According to r²SCAN, a (110) slab of GdMoO<sub>4</sub>Cl [C2/m] (Cl-terminated, with O beneath) has a filled surface states above valence top of 0.24 eV and a tensile surface stress averaged over directions of 0.2 N/m.
At the r²SCAN level, a (101) slab of ErZnAsO [P4/nmm] (As-terminated, with ZnO beneath) shows a surface energy of 0.99 J/m2.
According to r2SCAN+rVV10, the (110) surface of Ag2HgGeTe3S [Cm] (ending in half a plane of Te over Hg, from the bulk band edges) has an ionization potential of 5.08 eV.
At the r²SCAN level, the (001) surface of ScTi9N9 [P-1] (ending in N over 2 Ti and, on the other side, ending in 2 Ti over 2 N) shows a mean surface energy of 2.47 J/m² and a mean tensile surface stress averaged over directions of 0.8 N/m.